Simulation summary

When the first TS in the Si-O bond-breaking reaction of HF2⁻(aq) with the SiO2 model cluster SiF3-OSi(OH)2F (3 further explicit waters, etchant at 1 mol/L, associative path; at this point: Si-F forms and H transfer) is calculated with B3LYP-D4/C-PCM, the interatomic distance r(Si-O) for the bond to the departing group is 1.593 Å, the imag. freq. (abs. value) is 179 cm-1, the internuclear distance of the nascent Si–F bond is 2.267 Å and the ∠(incoming group···central atom–leaving group) is 83 °.
When a free-standing (001) slab, 1.77 nm thick, of tetragonal NbAs [I41md] (12 atomic layers, unlike faces with the top one Nb-terminated, with 8.3 O atoms/nm² adsorbed in an ordered layer on the top face) is calculated with r²SCAN, the optimized spacing between layers 1 and 2, counted from the top surface is 1.204 Å, the optimized spacing between layers 2 and 3, counted from the top surface is 1.913 Å and the optimized spacing between layers 3 and 4, counted from the top surface is 0.995 Å.
We ran harmonic transition-state theory on r²SCAN+rVV10//rev-vdW-DF2 on the elementary step C2H4_ad → 2 CH2_ad on Al-terminated RuAl(100) (remark: the same calculation in rev-vdW-DF2 missed its lab check on barriers) and found that its log10 k_fwd (s⁻¹) at 200 °C is -9.8, its log10 k_fwd (s⁻¹) at 300 °C is -5.7, its log10 k_fwd (s⁻¹) at 400 °C is -2.8, its log10 of the backward rate constant in site⁻¹ s⁻¹ at 300 °C and unit coverages is 1.2 and its log10 of the fraction of gas-phase collisions with the surface that lead to reaction at 300 °C is -15.3.
We ran ωB97X-D3(BJ) on gaseous CF3O (name: trifluoromethoxy radical) and found that its r(C–F) is 1.334 Å and its C–O distance is 1.359 Å.
When an interstitial F atom in 4H-SiC (in its lowest form at each charge) is calculated with HSE06 (remark: not checked against measurements), the charge-state transition level (+/−) referenced to the VBM is 0.94 eV, the pressure coefficient of the (+1/-1) transition level relative to the valence band maximum is -4 meV/GPa and the d[E_C − ε(+1/-1)]/dP is 6 meV/GPa.
We ran ωB97M-V without VV10//ωB97X-D3(BJ) on gaseous CaF2 (name: calcium difluoride) (remark: not checked against measurements) and found that its rotationally averaged electronic polarisability in the static limit is 3.30 Å³.
When HCOOH* → COOH* + H* on Rh(111) precovered with 6.0 CO/nm² (1.01 nm² cell) is calculated with rev-vdW-DF2 (remark: this method missed its lab check on clean surfaces' barriers), the E_TS − E_IS, with the adsorbed reactant as initial state is 0.55 eV and the E_TS − E(separately adsorbed products) is 0.92 eV.
When an N atom (in C8H24N4Ta; bonded to 2 C and Ta) of the adsorbed product of the step Ta(NMe2)5 → Ta(NMe2)4* + NMe2* on clean Ru(0001) (coverage 0.99 per nm²) is calculated with RPBE ΔSCF on r²SCAN+rVV10 geometries (remark: not checked against measurements; the product may have lower forms; the hole is probably overscreened in this small cell; a charge-transfer final state, so the main line may lie higher), the ΔBE(N 1s) vs. the mean BE of inequivalent N atoms bonded to 2 C and Ta in Ta(NMe2)5(g), after adding the work function Φ of the adsorbate-free surface is 0.27 eV.
When the reaction MoH2(Cp)* → MoH2* + (Cp)* on Si-terminated tetragonal MoSi2(112) is calculated with rev-vdW-DF2 (remark: this method missed its lab check; a much lower path may exist; the saddle is mainly another motion than the bond's breaking), the E_TS − E_IS, with the adsorbed reactant as initial state is 1.73 eV.
We ran transition-state theory on rev-vdW-DF2//r²SCAN+rVV10 on HfCl4 adsorbed on a full inhibitor layer of butylphosphonic acid (bound by BuPO3H2 → PC4H10O3* + ½ H2; 5.6 per nm²), less one molecule per cell, on clean TiN(100) surface (1.78 nm² cell, gas at 10 Pa) (remark: not checked against measurements; with estimated vibrations) and found that its log10(θ) at adsorption-desorption equilibrium for the intact molecule, 250 °C, reactions ignored is -9.8.
We ran rev-vdW-DF2 on Cu in place of one Si atom 3.0 Å below the Si-terminated NiSi2(111) surface and found that its height of the copper atom over the uppermost atoms of the pristine surface is -3.05 Å, its shift of Cu from its lattice site is 0.01 Å, its nearest-neighbor Cu–Ni distance is 2.46 Å, its nearest-neighbor Cu–Si distance is 2.63 Å, its q_Bader(Cu) is 0.06 e and its maximum host-atom displacement is 0.16 Å.
We ran ωB97M-V/C-PCM//B3LYP-D4 on Si–O bond cleavage in SiH2(OH)–OSiH3 (hydrogen silsesquioxane cluster model) by HF with H3O⁺ in aqueous solution (3 further explicit waters, etchant at 1 mol/L, its parts already together, associative path) (remark: this method missed its lab check) and found that its maximum Gibbs energy rise from the reactants or any minimum to a later transition state at 25 °C is 64.8 kJ/mol and its decadic logarithm of the Eyring–Polanyi rate per bond in s⁻¹ at 25 °C with the pre-formed etchant complex at 1 mol dm⁻³ is 1.4.
When gaseous Rh(EtCp)(C2H4) (name: (ethylcyclopentadienyl)(ethylene)rhodium) is calculated with ωB97M-V//ωB97X-D3(BJ), the multiplicity of the electronic ground state is 1.
When O-vacancy defect near the interface of an amorphous HfO2 film on amorphous Al2O3 (0.3 Å into the amorphous Al2O3 from interface 2, at a site bonded to 1 Al + 2 Hf) is calculated with HSE06 (remark: one site in one model; this method missed its lab check), the isotropic HFCC (177Hf) of the atom with the largest spin population, charge state +1 is 126.5 MHz.
When the gas-phase ion-pair formation e⁻ + SiH(OMe)3 → Si(OMe)3⁺ + H⁻ + e⁻ is calculated with ωB97M-V//ωB97X-D3(BJ) (remark: not checked against measurements), the thermochemical threshold at 0 K is 9.36 eV.
When the reaction Si-O + NH3 → Si-NH2 + H-O of one molecule with one Si-O bond in porous organosilicate glass (SiCOH) with two methyl groups to three Si (modelled as Si27C18O45H54) (at one 1.64 Å bond picked for a low transition state, with the attacked Si bonded to 3 O and 1 C, and the leaving O to 2 Si at an angle of 131° to the bond) is calculated with r²SCAN+rVV10 (remark: barely checked against measurements; the glass is a bond-switching model; probably about 0.2 eV too low, to judge by coupled cluster on molecules), the saddle-point energy (isolated molecule + pristine glass taken as zero) is 0.96 eV and the E_a (from the molecule's lowest state next to the bond) is 1.32 eV.